DFT results

MgPb2S3 (space group Immm)
functional: LDA
electron effective mass: 0.24 m_e

LiBaOH (space group P4/nmm), neutral hydrogen vacancy, 32-atom supercell
functional: PBEsol
calculated widest gap near the Fermi level: 1.903 eV
calculated gap between filled and empty levels: 0.342 eV